Formula	Symmetry	System	Theory	Result
trigonal Mo7Bi8Se14S12	P3	-	r²SCAN+rVV10, harmonic	minimum optical phonon frequency at q = 0 (r2SCAN, imaginary given as negative) 5 1/cm; maximum Γ-point phonon frequency ω_max (r²SCAN, no non-analytic term correction) 464 1/cm; r2SCAN frequency of the softest cell-doubling mode (imaginary shown as negative) 3 1/cm; largest imaginary phonon frequency (r2SCAN, given as negative, 0 if none) 0 1/cm; highest r2SCAN phonon frequency 465 1/cm; phonon DOS centroid (r2SCAN) 194 1/cm
orthorhombic strontium stannate	Pnma	-	r²SCAN, harmonic	minimum optical phonon frequency at q = 0 (r2SCAN, imaginary given as negative) 96 1/cm; maximum Γ-point phonon frequency ω_max (r²SCAN, no non-analytic term correction) 751 1/cm; r2SCAN frequency of the softest cell-doubling mode (imaginary shown as negative) 70 1/cm; largest imaginary phonon frequency (r2SCAN, given as negative, 0 if none) 0 1/cm; highest r2SCAN phonon frequency 751 1/cm; phonon DOS centroid (r2SCAN) 311 1/cm
cubic copper tantalum oxide (Cu3Ta4O12)	Im-3	-	r²SCAN, harmonic	minimum optical phonon frequency at q = 0 (r2SCAN, imaginary given as negative) 36 1/cm; maximum Γ-point phonon frequency ω_max (r²SCAN, no non-analytic term correction) 842 1/cm; r2SCAN frequency of the softest cell-doubling mode (imaginary shown as negative) 45 1/cm; largest imaginary phonon frequency (r2SCAN, given as negative, 0 if none) 0 1/cm; highest r2SCAN phonon frequency 880 1/cm; phonon DOS centroid (r2SCAN) 328 1/cm
LaTa2Ru3	P4/mmm	-	r²SCAN, harmonic	minimum optical phonon frequency at q = 0 (r2SCAN, imaginary given as negative) 61 1/cm; maximum Γ-point phonon frequency ω_max (r²SCAN, no non-analytic term correction) 232 1/cm; r2SCAN frequency of the softest cell-doubling mode (imaginary shown as negative) -37 1/cm; largest imaginary phonon frequency (r2SCAN, given as negative, 0 if none) -37 1/cm; highest r2SCAN phonon frequency 232 1/cm
triclinic cesium niobium oxide (CsNb4O10)	P-1	-	r²SCAN, harmonic	minimum optical phonon frequency at q = 0 (r2SCAN, imaginary given as negative) 41 1/cm; maximum Γ-point phonon frequency ω_max (r²SCAN, no non-analytic term correction) 953 1/cm; r2SCAN frequency of the softest cell-doubling mode (imaginary shown as negative) 14 1/cm; largest imaginary phonon frequency (r2SCAN, given as negative, 0 if none) 0 1/cm; highest r2SCAN phonon frequency 953 1/cm; phonon DOS centroid (r2SCAN) 344 1/cm
triclinic VNb11B23H	P1	element: H	r²SCAN, harmonic	minimum optical phonon frequency at q = 0 (r2SCAN, imaginary given as negative) 129 1/cm; maximum Γ-point phonon frequency ω_max (r²SCAN, no non-analytic term correction) 1460 1/cm; r2SCAN frequency of the softest cell-doubling mode (imaginary shown as negative) 70 1/cm; largest imaginary phonon frequency (r2SCAN, given as negative, 0 if none) 0 1/cm; highest r2SCAN phonon frequency 1461 1/cm; phonon DOS centroid (r2SCAN) 495 1/cm
BaLaPd4GeSi3	P21/m	-	r²SCAN, harmonic	minimum optical phonon frequency at q = 0 (r2SCAN, imaginary given as negative) 17 1/cm; maximum Γ-point phonon frequency ω_max (r²SCAN, no non-analytic term correction) 362 1/cm; r2SCAN frequency of the softest cell-doubling mode (imaginary shown as negative) -27 1/cm; largest imaginary phonon frequency (r2SCAN, given as negative, 0 if none) -27 1/cm; highest r2SCAN phonon frequency 364 1/cm
orthorhombic LuB2C2	Pbam	-	r²SCAN, harmonic	minimum optical phonon frequency at q = 0 (r2SCAN, imaginary given as negative) 100 1/cm; maximum Γ-point phonon frequency ω_max (r²SCAN, no non-analytic term correction) 1201 1/cm; r2SCAN frequency of the softest cell-doubling mode (imaginary shown as negative) 59 1/cm; largest imaginary phonon frequency (r2SCAN, given as negative, 0 if none) 0 1/cm; highest r2SCAN phonon frequency 1201 1/cm; phonon DOS centroid (r2SCAN) 600 1/cm